First-principles data

[Zr(H$_{3}$SiO$_{4}$)(OH)$_{2}$(H$_{2}$O)$_{3}$]+ in water, distorted octahedral, singlet, ligand bound by 1 O, protonated at O ×3; ligand, in any protonation state: silicate / B3LYP-D4/C-PCM with no outer waters / highest harmonic frequency: 3845 cm⁻¹
uncharged aqueous species [Mg(C$_{5}$H$_{7}$O$_{2}$)(OH)(H$_{2}$O)$_{3}$], octahedral, singlet, ligand bound by 2 carbonyl O; ligand, in any protonation state: acetylacetonate / B3LYP-D4/C-PCM with no outer waters / highest harmonic frequency: 3842 cm⁻¹
[Cr(C$_{2}$H$_{3}$O$_{2}$)$_{2}$(H$_{2}$O)$_{4}$]+ in water, octahedral, quartet, ligand bound by 2 carboxyl O; ligand, in any protonation state: acetate / B3LYP-D4/C-PCM with no outer waters / highest harmonic frequency: 3796 cm⁻¹
uncharged aqueous species [Ca(H$_{2}$SiO$_{4}$)(H$_{2}$O)$_{6}$], capped octahedral, singlet, ligand bound by 1 O, protonated at O ×2; ligand, in any protonation state: silicate / B3LYP-D4/C-PCM with no outer waters / highest harmonic frequency: 3852 cm⁻¹
[Sc(HSO$_{4}$)(H$_{2}$O)$_{6}$]²⁺ in aqueous solution, capped octahedral, singlet, ligand bound by 1 sulfuryl O, protonated at sulfuryl O; ligand, in any protonation state: sulfate / B3LYP-D4/C-PCM with no outer waters / highest harmonic frequency: 3820 cm⁻¹
aqueous [Ti(C6H4O2)2(OH)2]²⁻, distorted octahedral, singlet, ligand bound by 4 phenolic O; ligand, in any protonation state: catecholate / B3LYP-D4/C-PCM with no outer waters / highest harmonic frequency: 3809 cm⁻¹
[Ba(C$_{2}$HO$_{4}$)(H$_{2}$O)$_{7}$]+ in water, tricapped trigonal prismatic, singlet, ligand bound by 2 carboxyl O, protonated at carboxyl O; ligand, in any protonation state: oxalate / B3LYP-D4/C-PCM with no outer waters / highest harmonic frequency: 3852 cm⁻¹
uncharged aqueous species [Zr(C$_{4}$H$_{4}$O$_{4}$)(OH)$_{2}$(H$_{2}$O)$_{2}$], distorted octahedral, singlet, ligand bound by 2 carboxyl O; ligand, in any protonation state: succinate / B3LYP-D4/C-PCM with no outer waters / highest harmonic frequency: 3845 cm⁻¹
aqueous [Pd(C2H3O2)(OH)(H2O)2], square planar, singlet, ligand bound by 1 carboxyl O; ligand, in any protonation state: acetate / B3LYP-D4/C-PCM with no outer waters / highest harmonic frequency: 3792 cm⁻¹
[VO(C$_{2}$H$_{4}$NO$_{2}$)(H$_{2}$O)$_{3}$]+ in water, distorted octahedral, doublet, ligand bound by 1 amine N and 1 carboxyl O; ligand, in any protonation state: glycinate / B3LYP-D4/C-PCM with no outer waters / highest harmonic frequency: 3828 cm⁻¹